We ran HSE06 on Mn2CoZn (space group P4mm) (at 10 GPa) (remark: doubtful) and found that its softest optical mode frequency at q = 0 (negative if unstable) is 168.8 1/cm. When K2N3Br (space group P4/mbm) is calculated with revTPSS (remark: doubtful), the harmonic average of the effective mass of holes over crystal directions is 1.990 m₀. When Nb4ZnGaC2 (space group P-6m2) is calculated with SevenNet-0 (machine-learned potential), the softest optical mode frequency at q = 0 (negative if unstable) is 54.66 1/cm. When PbSi7C8 (space group P-4m2) is calculated with DD-RSH-CAM, the computed smallest direct gap is 1.747 eV.